Computed values

## Y6Al2C (Fm-3m), (331) surface
DFT-r2SCAN results
surface energy γ: 1.25 J/m²

## hexagonal BaPt3Zn2 intermetallic (P6/mmm), (10-11) face
r²SCAN+rVV10 results
surface energy γ: 1.52 J/m²